Computed values

KCoCl3, (10-10) surface slab, about 12 Å thick, orientation given in the ordered crystal's axes, with sodium in place of the outermost potassium by GGA-PBEsol → density of states within about 0.2 eV of the Fermi energy 0.799 states/eV per atom, spin polarization ratio near the Fermi energy -94.98 %, maximum local spin moment 2.447 Bohr magnetons
Au5Ag, (10-10) surface slab, ~9 Å thick ({11-20} of the parent hexagonal lattice), outermost Au replaced by Cu by r²SCAN (remark: doubtful) → density of states within about 0.2 eV of the Fermi energy 0.236 states/eV per atom